First-principles data

rhombohedral indium molybdenum oxide (In₆MoO₁₂) [R-3], (0001) facet, against: water / band alignment in DD-RSH-CAM (as a correction to r2SCAN) / conduction-band margin for HER at pH 7 from DD-RSH-CAM: -0.05 eV / DD-RSH-CAM band-edge overpotential available for oxygen evolution at pH 7: 3.34 eV / lesser of the H₂ and O₂ evolution margins in neutral water calculated with DD-RSH-CAM: -0.05 eV